Sr2Mn2CP2 (C2/m, No. 12) was studied in PET-OMat-S (machine-learned potential), where its energy of formation equals -0.66 eV/atom. Experimentally, unstrained VPt3 (phase not stated) has an ordered moment of 1 μB (for V, 1.7 K, atomically ordered). Within r2SCAN-L, VPt3 (Pm-3m, No. 221) ((001)-plane biaxial strain: +2%) is found to have a density of states within about 0.2 eV of the Fermi level of 1.094 states/eV per atom, a spin polarisation near the Fermi level of 65.88 %, a largest spin moment on one atom of 1.576 μB, an energy relative to the unstrained cell of 9.852 meV/atom and a mean in-plane stress, positive in tension of 5.566 GPa. Within PBEsol+D3, C5H5BrClN (Pca2_1, No. 29) (2 GPa) is found to have a calculated band gap of 2.53 eV. Within HSE06 hybrid DFT, Mg4SeSTe2 (P1, No. 1) is found to have a calculated band gap of 2.76 eV. Co2PtPd (P4/mmm, No. 123) (non-spin-polarized) was studied in DFT-LDA, where its volume equals 12.1 Å³/atom. Within r2SCAN+rVV10, W3S2 (I4/mmm, No. 139) is found to have a volume of 16.6 Å³/atom. Within HSE06 hybrid DFT, Ru2In3Pb (Pmna, No. 53) is found to have a calculated band gap of 0.00 eV. Ru6CoRh (Pm-3) was studied in r2SCAN meta-GGA, where its energy of formation equals 0.40 eV/atom.